Simulation summary

Formula, Case, Functional, Remark, Intensity-weighted harmonic frequency ΣI_iω_i/ΣI_i [cm⁻¹], Harmonic vibrational frequency upon H-to-D isotopic substitution [cm⁻¹]
amorphous SiO2 with 4.1 OH per nm², "band of the antisymmetric deformation of CH3 bonded to N (2 modes per cell) at the reacting site after the step (O)2Hf(NEtMe)2* + H2O → (O)2Hf(NEtMe)(OH)* + HNEtMe (earlier: Hf(NEtMe)4 binds at O-H and loses NEtMe as HNEtMe, then the grafted group loses NEtMe as HNEtMe to another O-H), 1.5 nm² cell", r2SCAN+rVV10, "such values missed their lab check in r2SCAN+rVV10; one small patch, and a learned potential made the glass; the product may have lower forms", 1483, 1063